First-principles data

Crystal, Case, Theory, Remark, d_C-H [Å], d_C-N [Å], C–C bond length [Å], Height above the topmost non-hydrogen atom of the adsorbate-free surface [Å]
"hydroxylated wurtzite ZnO(0001), with 5.6 bridging OH per nm²", "C atom (in C6H16NSi; bonded to H, N and 2 C; one of 2 alike) of reacted SiH3(NiPr2) (split into C6H16NSi (on O) and H (on Zn)), coverage 0.92 per nm²", r²SCAN+rVV10, the slab has an unscreened polarization field; other products may be lower, 1.10, 1.48, 1.53, 3.0